Simulation summary

PET-OMat-S (machine-learned potential) run on cubic ordered HgTe₀.₂₅S₀.₇₅ (space group P4̄3m, cubic) finished: mean atomic volume = 29.4 Å3/atom
PET-OMat-S (machine-learned potential) run on ScIn2GaAl2N6 (space group Cm) finished: mean atomic volume = 13.2 Å3/atom
r²SCAN run on 1T-FeI₂, sheet, 3 layers finished: electronic density of states near the Fermi level (within about 0.2 eV) = 0.979 states/eV per atom, spin polarisation in the vicinity of the Fermi level = -100 %, maximum local spin moment = 3.569 μB
GGA-PBEsol run on AlCu, (10-10) film, about 7 Å thick ({211} on the underlying cubic axes) finished: electronic density of states near the Fermi level (within about 0.2 eV) = 0.286 states/eV per atom